compound, space group, functional, remark, energy of mixing from La5ZnPb3 and La5AgPb3 in the P63/mcm structure [meV/atom]
La10ZnAgPb6, P-31m, SevenNet-0 (machine-learned potential), doubtful: the cell and its end members may not have kept one structure, 0.927